First-principles data

formula  space group  system  method  ionisation energy [eV]
(100) tetragonal LaBiAl2O6 surface  I-42m, #121  t_film = 5.4 Å  DFT-LDA  5.34